{"compound": "MnFe2Al", "space_group": "I4/mmm", "system": "at 12 GPa", "method": "PET-OMat-S (machine-learned potential)", "atomic volume [Å³ per atom]": 10.9}